r2SCAN gives ScZr2N3 (space group P-3m1) a ρ_calc of 6.305 g/cm³, a ⟨d_NN⟩ of 2.276 Å, a cell length a of 3.222 Å, a c-axis length of 7.895 Å and an average nearest-neighbor distance at the 6-coordinate Zr site of 2.283 Å.
HSE06 gives Sn4PbTe5 (space group I4) a wavenumber of the lowest-lying optical phonon at the Brillouin zone centre (negative if imaginary) of -43.36 cm⁻¹.